Calculated properties

Task: estimate the DFT (r2SCAN) result for Ca$_2$MnO$_6$Os in P2$_1$/c, No. 14.
Answer: D$_{calc}$ 6.16 g/cc, decomposition energy (negative if stable) 16 meV atom⁻¹ and cohesive energy (E$_{coh}$) 5.58 eV atom⁻¹

Task: estimate the r2SCAN+U fit to orders result for manganese(III) fluoride in P6/m, No. 175 (transition: Curie).
Answer: Curie temperature T$_C$ in the mean-field approximation (energy-mapping method) 264 K, Weiss temperature θ from a fit to spin-configuration energies 264 K, magnon bandwidth W from a fit to the energies of magnetic configurations 58 meV and spin-wave stiffness D from energy mapping 67 meV Å²
Measurements on MnF3 (C2/c) find a Curie-Weiss temperature of 8 K (Curie-Weiss fit above about 50 K, magnetic susceptibility).

Q: What does r2SCAN+D4 give for thiodithiazyl dichloride in P1, No. 1?
A: The D$_{calc}$ is 1.97 g/cc and the decomposition energy (negative if stable) is 333 meV atom⁻¹.

Task: estimate the DFT (r2SCAN) result for HfRhSi in Pnma, No. 62.
Answer: net magnetization 0.00 μ_B/atom

Task: estimate the DFT (PBE) result for RbAgHfTe3 in P21/m.
Answer: computed band-gap energy 0.33 eV

Q: What does DFT (r2SCAN) give for Au$_2$Th in P6/mmm, No. 191?
A: The net magnetization is 0.00 μ_B/atom.

Task: estimate the r2SCAN+U result for F$_6$MoTi in P2$_1$/c, No. 14.
Answer: volume per atom 13.7 A^3/atom

Task: estimate the r2SCAN+rVV10 result for IrO$_4$V in Cc, No. 9.
Answer: net magnetization 0.00 μ_B/atom

Q: What does r2SCAN+rVV10 give for thorium diselenide in P$\bar{6}$2m, No. 189?
A: The net magnetization is 0.00 μ_B/atom.

Task: estimate the DFT (PBE) result for Al$_3$Ba$_2$La in P6$_3$/mmc, No. 194.
Answer: net magnetization 0.00 μ_B/atom

Q: What does DFT (r2SCAN) give for BaNiS2 in Cmcm?
A: The D$_{calc}$ is 4.60 g/cc, the cohesive energy (E$_{coh}$) is 4.55 eV atom⁻¹ and the DOS at the Fermi level is 0.156 per eV per atom.
As measured, BaNiS2 (tetragonal, P4/nmm) has a density of 4.94 g/cm³ (single crystal, directly measured density).

Q: What does DFT (r2SCAN) give for CaMg$_2$PtSr$_4$ in Fmmm, No. 69 (no spin)?
A: The D$_{calc}$ is 3.49 g/cc, the cohesive energy (E$_{coh}$) is 2.55 eV atom⁻¹ and the DOS at the Fermi level is 0.744 per eV per atom.

Q: What does r2SCAN+rVV10 give for CuLaPt$_2$Se$_4$ in P4$_2$/mmc, No. 131?
A: The volume per atom is 21.7 A^3/atom.

Task: estimate the r2SCAN+rVV10 result for Br$_2$CsCu$_2$I in P2$_1$/m, No. 11.
Answer: net magnetization 0.00 μ_B/atom

Q: What does r2SCAN+rVV10 give for Cs3SeS2 in P2/m?
A: The computed band-gap energy is 1.62 eV.

Task: estimate the r2SCAN+U result for LiMo$_2$O$_4$ in Imma, No. 74.
Answer: net magnetization 0.00 μ_B/atom